- orthorhombic Sn<sub>2</sub>Zn<sub>2</sub>SbP<sub>3</sub> in #17: r2SCAN ε<sub>elec</sub> from r2SCAN 12.84
- Sr3Sn2O7 in Cmcm: r2SCAN ε<sub>elec</sub> from r2SCAN 3.76
- rhombohedral InRbO<sub>2</sub> in #166: r2SCAN ε<sub>elec</sub> from r2SCAN 3.75
- tetragonal Hf<sub>3</sub>SiO<sub>8</sub> in #121: r2SCAN ε<sub>elec</sub> from r2SCAN 4.35
- tetragonal BeMgTe<sub>2</sub> in #122: r2SCAN ε<sub>elec</sub> from r2SCAN 5.96
- ZnAlON in P3m1: r2SCAN ε<sub>elec</sub> from r2SCAN 4.10
- CdGaSbTe in R3m: r2SCAN ε<sub>elec</sub> from r2SCAN 12.67
- monoclinic V<sub>3</sub>LaO<sub>9</sub> in #11: r2SCAN ε<sub>elec</sub> from r2SCAN 4.34
- pyrite-type RuS<sub>2</sub>: r2SCAN ε<sub>elec</sub> from r2SCAN 14.44
- RaTiO3 in Amm2: r2SCAN ε<sub>elec</sub> from r2SCAN 4.91
- triclinic WSn<sub>3</sub>O<sub>6</sub> in #1: r2SCAN ε<sub>elec</sub> from r2SCAN 3.90
- monoclinic MgCl<sub>2</sub>O<sub>8</sub> in #14: r2SCAN ε<sub>elec</sub> from r2SCAN 2.30
- orthorhombic Ga<sub>2</sub>Li<sub>2</sub>GeS<sub>6</sub> in #43: r2SCAN ε<sub>elec</sub> from r2SCAN 4.65
- orthorhombic Tl<sub>2</sub>S<sub>5</sub> in #19: r2SCAN ε<sub>elec</sub> from r2SCAN 6.73
- orthorhombic Ga<sub>2</sub>MgSiN<sub>4</sub> in #31: r2SCAN ε<sub>elec</sub> from r2SCAN 4.69
- cubic CaBa<sub>2</sub>TeO<sub>6</sub> in #225: r2SCAN ε<sub>elec</sub> from r2SCAN 3.68
- cubic Ga<sub>2</sub>In<sub>6</sub>PtO<sub>8</sub> in #225: r2SCAN ε<sub>elec</sub> from r2SCAN 6.63
- tetragonal HgLi<sub>2</sub>SiTe<sub>4</sub> in #121: r2SCAN ε<sub>elec</sub> from r2SCAN 7.68
- rhombohedral AlInZn<sub>3</sub>O<sub>6</sub> in #160: r2SCAN ε<sub>elec</sub> from r2SCAN 3.86
- MgHgZn2S4 in I-42m: r2SCAN ε<sub>elec</sub> from r2SCAN 5.51
- cubic MgPo in #216: r2SCAN ε<sub>elec</sub> from r2SCAN 6.05
- C-type Y<sub>2</sub>O<sub>3</sub>: r2SCAN ε<sub>elec</sub> from r2SCAN 3.75 [measured: electronic permittivity 3.7 (square of refractive index)]
- trigonal TiLi<sub>2</sub>N<sub>2</sub> in #164: r2SCAN ε<sub>elec</sub> from r2SCAN 8.83
- SbS2 in P21: r2SCAN ε<sub>elec</sub> from r2SCAN 10.02
- Ag2Ga2Te3Se in C2: r2SCAN ε<sub>elec</sub> from r2SCAN 9.43
- chalcopyrite GaAgTe<sub>2</sub>: r2SCAN ε<sub>elec</sub> from r2SCAN 10.00 [measured: electronic permittivity 11 (along c, 300 K)]
- delafossite CuGaO2 in R-3m: r2SCAN ε<sub>elec</sub> from r2SCAN 5.46
- orthorhombic ZrGeTe<sub>4</sub> in #36: r2SCAN ε<sub>elec</sub> from r2SCAN 13.50
- tetragonal Zn<sub>2</sub>CdMg<sub>2</sub>Te<sub>5</sub> in #119: r2SCAN ε<sub>elec</sub> from r2SCAN 6.47
- orthorhombic Ti<sub>3</sub>Bi<sub>4</sub>O<sub>12</sub> in #41: r2SCAN ε<sub>elec</sub> from r2SCAN 6.23
- monoclinic GaCuSeS in #9: r2SCAN ε<sub>elec</sub> from r2SCAN 8.29
- rhombohedral Zn<sub>4</sub>KP<sub>3</sub> in #166: r2SCAN ε<sub>elec</sub> from r2SCAN 9.09